Q: What does r2SCAN give for an In atom (bonded to 5 O and 1 H; to 6 O without the defect; 2.23 Å from the defect) at an O vacancy holding one H (charge +1; as H on metal; the missing O was bonded to 2 In and 1 Ga; nearest metals Ga at 2.0 Å, In at 2.1 Å, In at 2.2 Å, In at 3.4 Å and In at 3.6 Å) in amorphous ternary oxide containing indium and gallium in a mole ratio of 2 to 1 (remark: not checked against measurements; a learned potential made the glass; includes a lasting rearrangement of the glass; without the cell's charged background, about 0.2 eV higher per unit of positive charge; with the core hole its sign may differ)?
A: The initial-state In 1s binding-energy shift (relative to its element's mean in the defect-free film) is 0.28 eV and the initial-state In 1s binding-energy shift (relative to the same atom without the defect) is 0.09 eV.